{"formula": "TiNb3C2P2 (11-20)", "sg": "P3m1, no. 156", "case": "slab thickness = 4.9 Å", "xc": "HSE06", "work function Φ [eV]": 4.2}
{"formula": "LaCuNiGe2", "sg": "P4/nmm, no. 129", "xc": "LDA", "density of states within about 0.2 eV of the Fermi energy [states/eV per atom]": 0.447}
{"formula": "α-nickel(II) molybdate", "case": "zirconium on the molybdenum site (site 2 of 2), 1 out of 4", "xc": "DSH", "computed maximum gap around the Fermi energy [eV]": 2.211, "computed energy gap between occupied and unoccupied states [eV]": 2.211, "total magnetization of the cell [μ_B]": 6, "maximum spin magnetic moment on a single atom [μ_B]": 1.834, "measured": "undoped NiMoO4 (C2/m): optical gap 2.81 eV (powder, UV-Vis diffuse reflectance)"}
{"formula": "BaThSb2", "sg": "R-3m", "xc": "PBEsol", "a [Å]": 4.615, "unit-cell edge length c [Å]": 23.60, "calculated density [g/cc]": 7.014, "average nearest-neighbor distance [Å]": 3.244, "shortest interatomic distance d_min [Å]": 3.170}
{"formula": "TiV3 (100)", "sg": "P4/nmm, no. 129", "case": "slab thickness = 4.5 Å", "xc": "HSE06", "remark": "doubtful: it includes the strain energy of another functional's geometry", "specific surface energy [J m-2]": 2.3}
{"formula": "trirutile nickel tantalate", "case": "manganese on the tantalum site, 1 out of 8", "xc": "HSE06", "remark": "doubtful", "total magnetization of the cell [μ_B]": 10}
{"formula": "Ba2Pd6SiP", "sg": "R-3m", "case": "neutral P interstitial, 30-atom cell, from the pure elements", "xc": "PBEsol", "formation energy E_f [eV]": 0.4}
{"formula": "A15 Ti3Pt", "case": "yttrium on the platinum site, 1 out of 8", "xc": "SOGGA", "density of states within about 0.4 eV of the Fermi energy [states/eV per atom]": 1.180}